{"compound": "PdLa2Si3", "space_group": "Pmm2", "system": "biaxially strained by +3% in the (001) plane", "method": "PET-MAD-S 1.6 (machine-learned potential)", "remark": "without LO-TO splitting", "highest-frequency Γ mode without LO–TO splitting [1/cm]": 382}
{"compound": "Hg3La2Ca", "space_group": "P4/mmm", "method": "HSE06", "remark": "without LO-TO splitting", "highest-frequency Γ mode without LO–TO splitting [1/cm]": 151}
{"compound": "Hg2Be2SSe3", "space_group": "P3m1", "system": "on the lattice of Cd2Be2SSe3", "method": "PBEsol", "remark": "without LO-TO splitting", "highest-frequency Γ mode without LO–TO splitting [1/cm]": 606}
{"compound": "Al2Se5", "space_group": "C2/m", "system": "-2% axial strain in the [010] direction", "method": "HSE06+D3(BJ)", "remark": "without LO-TO splitting", "highest-frequency Γ mode without LO–TO splitting [1/cm]": 474}